La4WAs2Te [No. 10] by r2SCAN => mean distance from the W site to its 6 nearest neighbours 3.061 Å
WPt3Se8 [C2/m] by r2SCAN+rVV10 => mean distance from the W site to its 6 nearest neighbours 2.532 Å